## trigonal Bi₂In₂S₅ in P3̄m1, trigonal
r²SCAN+D3(BJ) results
volume per atom: 24 Å³/atom

## Ti2NbV2Fe in C2/m
DFT-PBEsol results
volume per atom: 15 Å³/atom